DFT results

| Compound | Symmetry | Method | Result |
|---|---|---|---|
| MoSi | P213 | DFT (r2SCAN) | density 7.18 g/cm3; formation energy ΔEcp relative to the most competing phases 106 meV/atom; cohesive energy (E_coh) 5.46 eV atom⁻¹; electronic density of states at the Fermi level N(EF) 0.61 per eV per atom |
| Ca2Hf7O16 | R-3 | r2SCAN, Reuss's bound at 300 K | r2SCAN Reuss-averaged bulk modulus at 300 K 188.2 GPa |
| cubic SrZrO3 | Pm-3m | PBE0 | net spin moment 0.00 μ_B/atom |
| titanium arsenide (10-10) | P6_3/mmc | DFT (r2SCAN) | specific surface energy 1.16 J m-2 |